At the DFT-r2SCAN level, Ti segregated at the Σ7 (321)[1̄11] symmetric tilt grain boundary in fcc Ir (substituting for Ir 3.5 Å from the boundary plane, one solute atom per 0.83 nm²) (remark: this method missed its lab check) shows a segregation energy from substitutional solution in bulk iridium (negative when the solute is bound) of 0.05 eV.